First-principles data

We ran rev-vdW-DF2 on zinc-blende CdTe (space group F-43m) and found that its isotropic Poisson ratio (VRH) is 0.353, its longitudinal sound velocity v_l (polycrystalline) is 3.103 km s⁻¹, its transverse wave speed c_T in a polycrystalline solid is 1.478 km s⁻¹ and its elastic Debye temperature θ_D is 149.6 K. When CdTe (F-43m) is measured, the Poisson's ratio is 0.4, the longitudinal speed of sound is 3.4 km/s (zincblende, 300 K), the transverse speed of sound is 1.7 km/s (zincblende, 300 K) and the Debye temperature is 160 K (calorimetric, limit T to 0 K).